1. SbCN3 (R-3c): DFT-HSE06 high-frequency dielectric constant 6.44, lowest optical phonon frequency ω_opt(Γ) 206 cm^-1, maximum zone-center phonon frequency with LO-TO splitting 1499 cm^-1
2. beryllium phosphorus nitride (I-4, No. 82), temperature: 300, doping: 19: DFT-r2SCAN Nv*K* for 10¹⁹ holes/cm³ at T = 300 K 6.0, peak thermoelectric power factor (PF) for holes at 300 K with a constant relaxation time of 10 fs 32.6 μW/(cm K²), (S²σ)_max for hole doping along the highest-PF axis (CRTA, τ = 10 fs, T = 300 K) 40.2 μW/(cm K²), peak σS² along the most favourable axis relative to σS² along the least favourable axis at equal p-type doping (300 K) 2.3